DFT results

DFT (LDA) predicts that a two-dimensional crystal of MoSnSe3Te (space group Pm, No. 6) (1 ML) has a cleavage energy E_cl of 0.36 J/m².